Calculated properties

Cu2S (cuprous sulfide) (P21), element: Cu, temperature: 600, vacancies: 0 by PET-MAD, by classical dynamics → log10 D*(Cu) at 600 K (value or upper limit, perfect crystal, universal-potential MD) -4.94 cm²/s, log₁₀ σ_ion of Cu (value or upper limit, 600 K, perfect crystal, uMLIP-MD) 0.50 S/cm, activation energy for Cu diffusion in the perfect crystal from MD with a universal potential 0.18 eV